Simulation summary

ordered W₀.₂₅Mo₀.₇₅ in No. 12 by MACE-MPA-0 (machine-learned potential) -> bulk modulus 325 GPa
yttrium niobate in No. 13 by PBEsol -> bulk modulus 161 GPa